{"compound": "K2NiF4-type Ca2GeO4", "space_group": "I4/mmm", "system": "-1.5% biaxial strain in the (001) plane", "experiment": "unstrained Ca2GeO4 (K2NiF4 type, I4/mmm): a = 3.7, c = 11.88 Å (298 K, X-ray powder diffraction), density 4.42 g/cm³ (298 K, X-ray density, X-ray powder diffraction)", "method": "HSE06", "lattice constant a [Å]": 3.678, "lattice constant c [Å]": 11.85, "density [g/cm³]": 4.492, "mean distance to the nearest neighbour [Å]": 1.984, "shortest distance from Ge to its first shell of neighbours [Å]": 1.839, "longest distance from Ge to its first shell of neighbours [Å]": 1.905}